Simulation summary

Compound & Functional & Remark & Binding energy of the free neutral atom to the sheet (positive if bound) [eV] \\
\hline
substrate-free 1L 2H-MoSe$_2$ with one Br adatom & HSE & not checked against measurements & 0.54 \\